{"compound": "amorphous WO3, OH coverage 4.1 nm⁻² (native WOx model)", "system": "tricarbonyl(cycloheptatriene)molybdenum adsorbed, slab cell with a surface area of 1.46 nm²", "method": "transition-state theory on optB88-vdW//r²SCAN+rVV10", "remark": "not checked against measurements; one patch of a glass that a learned potential made", "Arrhenius activation energy of molecular desorption (250 °C) [eV]": 0.93, "log10 of the rate constant of molecular desorption in s⁻¹ (150 °C)": 7.1, "log10 of the rate constant of molecular desorption in s⁻¹ (250 °C)": 9.2, "log10 of the rate constant of molecular desorption in s⁻¹ (350 °C)": 10.6, "log10 of the rate constant of molecular desorption in s⁻¹ (450 °C)": 11.7}
{"compound": "TiN (100), bare", "system": "bis(ethylcyclopentadienyl)ruthenium adsorbed on a full inhibitor layer of (dimethylamino)dimethyl(octyl)silane (bound by SiMe2(nOct)(NMe2) → SiC12H28N* + ½ H2; 1.1 per nm²), less one molecule per cell,, slab cell with a surface area of 1.78 nm²", "method": "transition-state theory on optB88-vdW//r²SCAN+rVV10", "remark": "not checked against measurements; its electronic state is in doubt; with estimated vibrations", "Arrhenius activation energy of molecular desorption (250 °C) [eV]": 1.30, "log10 of the rate constant of molecular desorption in s⁻¹ (150 °C)": 2.8, "log10 of the rate constant of molecular desorption in s⁻¹ (250 °C)": 5.7, "log10 of the rate constant of molecular desorption in s⁻¹ (350 °C)": 7.7}
{"compound": "clean W(110)", "system": "MoCl5 adsorbed on a full inhibitor layer of butylsilane (bound by SiH3(nBu) → SiC4H11* + ½ H2; 4.7 per nm²), slab cell with a surface area of 1.48 nm²", "method": "transition-state theory on rev-vdW-DF2//r²SCAN+rVV10", "remark": "not checked against measurements; the adsorbed precursor is ionized, so this holds only at about one per cell; with estimated vibrations", "Arrhenius activation energy of molecular desorption (400 °C) [eV]": 0.95, "log10 of the rate constant of molecular desorption in s⁻¹ (250 °C)": 7.6, "log10 of the rate constant of molecular desorption in s⁻¹ (400 °C)": 9.7, "log10 of the rate constant of molecular desorption in s⁻¹ (550 °C)": 11.0}
{"compound": "fluorine-functionalized amorphous HfO2 at a coverage of 6.7 F/nm²", "system": "MoOCl4 adsorbed, slab cell with a surface area of 1.19 nm²", "method": "transition-state theory on optB88-vdW//r²SCAN+rVV10", "remark": "not checked against measurements; one patch of a glass that a learned potential made; the slab has a lower form", "Arrhenius activation energy of molecular desorption (250 °C) [eV]": 1.44, "log10 of the rate constant of molecular desorption in s⁻¹ (150 °C)": 0.5, "log10 of the rate constant of molecular desorption in s⁻¹ (250 °C)": 3.8, "log10 of the rate constant of molecular desorption in s⁻¹ (350 °C)": 6.0, "log10 of the rate constant of molecular desorption in s⁻¹ (450 °C)": 7.6}
{"compound": "α-cristobalite SiO2(101) with 4.9 Si-H per nm²", "system": "(1-ethyl-1,4-cyclohexadiene)(ethylbenzene)ruthenium adsorbed, 1.63 nm² cell", "method": "transition-state theory on rev-vdW-DF2//r²SCAN+rVV10", "remark": "not checked against measurements", "Arrhenius activation energy of molecular desorption (250 °C) [eV]": 0.49, "log10 of the rate constant of molecular desorption in s⁻¹ (150 °C)": 11.9, "log10 of the rate constant of molecular desorption in s⁻¹ (250 °C)": 13.0}
{"compound": "H/Ge(100)-(2×1) at one H per dimer atom", "system": "RuO4 adsorbed, slab cell with a surface area of 1.28 nm²", "method": "transition-state theory on optB88-vdW//r²SCAN+rVV10", "remark": "not checked against measurements; an electron probably moves on adsorption", "Arrhenius activation energy of molecular desorption (250 °C) [eV]": 0.55, "log10 of the rate constant of molecular desorption in s⁻¹ (150 °C)": 8.6, "log10 of the rate constant of molecular desorption in s⁻¹ (250 °C)": 9.9, "log10 of the rate constant of molecular desorption in s⁻¹ (350 °C)": 10.8, "log10 of the rate constant of molecular desorption in s⁻¹ (450 °C)": 11.3}
{"compound": "clean Cu(111)", "system": "HfCl4 adsorbed on a full inhibitor layer of pinacolborane (bound by HBpin → BC6H12O2* + ½ H2; 2.7 per nm²), less one molecule per cell,, slab cell with a surface area of 1.48 nm²", "method": "transition-state theory on r²SCAN+rVV10", "remark": "not checked against measurements; the inhibitors move aside, over an unknown barrier; with estimated vibrations", "Arrhenius activation energy of molecular desorption (250 °C) [eV]": 1.56, "log10 of the prefactor of molecular desorption in s⁻¹ (250 °C)": 16.8, "log10 of the rate constant of molecular desorption in s⁻¹ (150 °C)": -1.8, "log10 of the rate constant of molecular desorption in s⁻¹ (250 °C)": 1.8, "log10 of the rate constant of molecular desorption in s⁻¹ (350 °C)": 4.2}
{"compound": "amorphous-like RuO2 layer on Ru(0001) with 3.8 surface OH per nm² (modelling Ru's native oxide)", "system": "(cyclopentadienyl)trimethoxohafnium adsorbed, slab cell with a surface area of 1.57 nm²", "method": "transition-state theory on r²SCAN+rVV10", "remark": "not checked against measurements; includes a change of the surface's moments; includes a rearrangement of the surface; one patch of a glass that a learned potential made", "Arrhenius activation energy of molecular desorption (250 °C) [eV]": 2.53, "log10 of the prefactor of molecular desorption in s⁻¹ (250 °C)": 23.1, "log10 of the rate constant of molecular desorption in s⁻¹ (150 °C)": -7.1, "log10 of the rate constant of molecular desorption in s⁻¹ (250 °C)": -1.3, "log10 of the rate constant of molecular desorption in s⁻¹ (350 °C)": 2.6, "log10 of the rate constant of molecular desorption in s⁻¹ (450 °C)": 5.4}
{"compound": "amorphous Al2O3 with 7.2 OH per nm², carrying the product of O-H* + MoCp2H2 → O-MoH2(C5H5)* + CpH", "system": "H2 adsorbed, slab cell with a surface area of 1.11 nm²", "method": "transition-state theory on rev-vdW-DF2//r²SCAN+rVV10", "remark": "not checked against measurements; one patch of a glass that a learned potential made; the slab has a lower form", "Arrhenius activation energy of molecular desorption (250 °C) [eV]": 0.01, "log10 of the rate constant of molecular desorption in s⁻¹ (150 °C)": 12.7, "log10 of the rate constant of molecular desorption in s⁻¹ (250 °C)": 12.7, "log10 of the rate constant of molecular desorption in s⁻¹ (350 °C)": 12.7, "log10 of the rate constant of molecular desorption in s⁻¹ (450 °C)": 12.7}
{"compound": "clean Mo(110)", "system": "(tert-butylimido)tris(dimethylamido)tantalum adsorbed on a full inhibitor layer of (dimethylamino)trimethylsilane (bound by SiMe3(NMe2) → SiC5H14N* + ½ H2; 2.0 per nm²), less one molecule per cell,, slab cell with a surface area of 1.54 nm²", "method": "transition-state theory on r²SCAN+rVV10", "remark": "not checked against measurements; with estimated vibrations", "Arrhenius activation energy of molecular desorption (250 °C) [eV]": 2.71, "log10 of the prefactor of molecular desorption in s⁻¹ (250 °C)": 23.2, "log10 of the rate constant of molecular desorption in s⁻¹ (150 °C)": -9.1, "log10 of the rate constant of molecular desorption in s⁻¹ (250 °C)": -2.9, "log10 of the rate constant of molecular desorption in s⁻¹ (350 °C)": 1.3}
{"compound": "clean Ru(10-10)", "system": "MoO2Cl2 adsorbed on a full inhibitor layer of (dimethylamino)trimethylsilane (bound by SiMe3(NMe2) → SiC5H14N* + ½ H2; 2.2 per nm²), less one molecule per cell,, slab cell with a surface area of 0.92 nm²", "method": "transition-state theory on r²SCAN+rVV10", "remark": "not checked against measurements; r2SCAN+rVV10's magnetism here may be an artefact; with estimated vibrations", "Arrhenius activation energy of molecular desorption (400 °C) [eV]": 3.95, "log10 of the prefactor of molecular desorption in s⁻¹ (400 °C)": 17.4, "log10 of the rate constant of molecular desorption in s⁻¹ (250 °C)": -20.7, "log10 of the rate constant of molecular desorption in s⁻¹ (400 °C)": -12.2, "log10 of the rate constant of molecular desorption in s⁻¹ (550 °C)": -6.8}
{"compound": "clean Rh(111)", "system": "HfCl4 adsorbed on a full inhibitor layer of aniline (bound by aniline → C6H6N* + ½ H2; 3.0 per nm²), less one molecule per cell,, slab cell with a surface area of 0.99 nm²", "method": "transition-state theory on rev-vdW-DF2//r²SCAN+rVV10", "remark": "not checked against measurements; its electronic state is in doubt; r2SCAN+rVV10's magnetism here may be an artefact; the inhibitors move aside, over an unknown barrier; with estimated vibrations", "Arrhenius activation energy of molecular desorption (250 °C) [eV]": 1.49, "log10 of the rate constant of molecular desorption in s⁻¹ (150 °C)": -0.3, "log10 of the rate constant of molecular desorption in s⁻¹ (250 °C)": 3.1, "log10 of the rate constant of molecular desorption in s⁻¹ (350 °C)": 5.4}